ordered Hf0.5Ti0.5N (Pmmn, #59), (001) face, slab thickness = 6.2 Å by r²SCAN+SOC (remark: doubtful: it includes the strain energy of another functional's geometry) -> surface energy σ 3.02 J m⁻²
ordered Hf0.5Ti0.5Si2 (F222, #22), (110) face, slab thickness = 4.2 Å by AM05 (remark: doubtful: it includes the strain energy of another functional's geometry) -> surface energy σ 2.23 J m⁻²
YNbO4 (yttrium niobate) (P2_1, #4), (100) face, slab thickness = 15.3 Å by GGA-PBEsol -> surface energy σ 1.05 J m⁻²
Pt2Nb (Immm, #71), (010) face, slab thickness = 9.9 Å by PET-OMAD-S (machine-learned potential) -> surface energy σ 2.83 J m⁻²
Pb6S5Se (C2/m), (010) surface, 12.6 Å film by GGA-PBEsol -> surface energy σ 0.39 J m⁻²
ordered CdSe0.5S0.5 (Pmn2_1, #31), (100) face, slab thickness = 4.3 Å by r²SCAN -> surface energy σ 0.34 J m⁻²
In2Al3Sb5 (R3m), (11-20) surface, 4.5 Å film by GGA-PBEsol -> surface energy σ 0.45 J m⁻²
B2 cobalt aluminide, (110) face, slab thickness = 10.0 Å by EAM (force field) -> surface energy σ 2.84 J m⁻²
orthorhombic nickel germanide, (001) face, slab thickness = 8.8 Å by r²SCAN -> surface energy σ 1.57 J m⁻²
WGeSi (Cmmm, #65), (100) face, slab thickness = 9.2 Å by MACE-MPA-0 (machine-learned potential) -> surface energy σ 1.47 J m⁻²
delta-tungsten mononitride, (11-20) face, slab thickness = 5.7 Å by GGA-PBE (remark: doubtful: it includes the strain energy of another functional's geometry) -> surface energy σ 1.64 J m⁻²
SnAg3 (Pmmn, #59), (100) face, slab thickness = 7.1 Å by PET-OMat-S (machine-learned potential) -> surface energy σ 0.55 J m⁻²
PtTiSi (Pnma, #62), (010) face, slab thickness = 5.7 Å by r²SCAN (remark: doubtful: it includes the strain energy of another functional's geometry) -> surface energy σ 2.40 J m⁻²
Cd3Hg2Te5 (I-4m2), (100) surface, 6.9 Å film by PET-MAD-S 1.6 (machine-learned potential) -> surface energy σ 0.27 J m⁻²
rocksalt yttrium nitride (Fm-3m, #225), (001) face, slab thickness = 12.1 Å by PET-OMat-S (machine-learned potential) -> surface energy σ 1.01 J m⁻²
NiPtRu2 (Pmmm, #47), (110) face, slab thickness = 8.7 Å by optB86b-vdW (remark: doubtful: it includes the strain energy of another functional's geometry) -> surface energy σ 2.39 J m⁻²
TiPdSi (F-43m), (110) surface, 8.2 Å film by GGA-PBEsol -> surface energy σ 2.23 J m⁻²
ordered ZnS0.5Se0.5 (R3m, #160), (11-20) face, slab thickness = 3.9 Å by GGA-PBE -> surface energy σ 0.26 J m⁻²
Pb3SSeTe (P3m1), (11-20) surface, 6.5 Å film by GGA-PBEsol -> surface energy σ 0.49 J m⁻²
monoclinic gallium oxide, (100) face, slab thickness = 17.9 Å by r²SCAN+rVV10 (remark: doubtful: it includes the strain energy of another functional's geometry) -> surface energy σ 0.89 J m⁻²
HgSiN2 (P3m1, #156), (11-20) face, slab thickness = 9.4 Å by PET-OMat-S (machine-learned potential) (remark: doubtful: the cells may differ in a second way, such as a distortion that only some of them made, so their differences needn't come from the stated change) -> surface energy σ -1.01 J m⁻²
half-Heusler MnNiSb, (110) face, slab thickness = 8.2 Å by GGA-PBEsol -> surface energy σ 1.44 J m⁻²
CsCl-type AgLi (Pm-3m, #221), (110) face, slab thickness = 4.4 Å by SevenNet-0 (machine-learned potential) -> surface energy σ 0.56 J m⁻²
MoGeSi (I4mm, #107), (110) face, slab thickness = 11.5 Å by WC (remark: doubtful: it includes the strain energy of another functional's geometry) -> surface energy σ 2.16 J m⁻²
Au (Fm-3m), (110) surface, 13.0 Å film by PET-OMat-S (machine-learned potential) -> surface energy σ 0.84 J m⁻² [measured: Au (Fm-3m): mean surface energy = 1.4 J/m² (solid-vapor)]
ordered Cd0.5Zn0.5O (P3m1, #156), (11-20) face, slab thickness = 5.2 Å by GGA-PBEsol (remark: doubtful: it includes the strain energy of another functional's geometry) -> surface energy σ 0.97 J m⁻²
ordered Sn0.5Ge0.5O2 (P-42_1m, #113), (100) face, slab thickness = 9.2 Å by GGA-PBEsol -> surface energy σ 1.09 J m⁻²
NaSbTe2 (R-3m, #166), (11-20) face, slab thickness = 6.5 Å by GGA-PBEsol -> surface energy σ 0.49 J m⁻²
GaInNSb (R3m, #160), (11-20) face, slab thickness = 5.8 Å by GGA-PBEsol -> surface energy σ 0.50 J m⁻²
InSn (C2/m, #12), (010) face, slab thickness = 6.7 Å by GGA-PBEsol -> surface energy σ 0.43 J m⁻²
MgCaH4 (P2_1/m, #11), (100) face, slab thickness = 5.8 Å by GGA-PBE -> surface energy σ 0.70 J m⁻²
ordered NaLiTe0.5Se0.5 (R3m, #160), (11-20) face, slab thickness = 4.7 Å by PET-MAD-S 1.6 (machine-learned potential) -> surface energy σ 0.26 J m⁻²